Computed values

* Na4SnSe4 (P-421c), neutral Se vacancy, Se-rich: r²SCAN formation energy 1.9 eV
* PaSbO5 (Cmce, #64), (010) facet: r²SCAN (remark: may be polar) surface energy 1.4 J/m²
* wolframite TaInO4, (010) facet, slab: large: the study of adsorption in HSE06+D4 (starting from r2SCAN's structures) adsorption energy of H2O by HSE06+D4 -1.05 eV, adsorption energy of NH3 by HSE06+D4 -1.26 eV, adsorption energy of H2O less that of NH3 by HSE06+D4 0.21 eV
* Al2Mg3N4 (C2/c, #15), (100) facet: r²SCAN surface energy 1.2 J/m²
* L10 PdFe: r²SCAN formation energy -0.1 eV per atom
* ScNaP2O7 (P21/c, #14): r2SCAN+rVV10 bulk modulus 63 GPa
* CrGe (P213), (210) surface: r²SCAN surface energy 1.1 J/m²
* Pt3Co (Pm-3m, #221), (221) facet: r2SCAN+rVV10 work function 5.2 eV
* VPb2Ca5Br16 (Cm, #8): HSEsol formation energy -1.8 eV per atom
* Pt2S3 (R-3m, #166): r2SCAN+rVV10 magnetic moment 0.0 μB per atom
* Mo3WSe8 (P-6m2, #187): G0W0 from r2SCAN calculated excess of the least direct gap over the band gap by G0W0, before the exciton 0.42 eV
* ZnRh3Mg2 (Cmmm, #65), (010) facet: r²SCAN surface energy 1.7 J/m²